near-interfacial V_O defect with one N atom added, a-HfO2 on a-In3GaZn2O8, 2.9 Å into the amorphous In3GaZn2O8 from interface 1 / HISS (remark: one site in one model; includes a wider rearrangement of the stack; its depth differs with its charge; the same calculation in HSE06 missed its lab check) / transition level above valence band of amorphous In3GaZn2O8 (+4/+3): 1.69 eV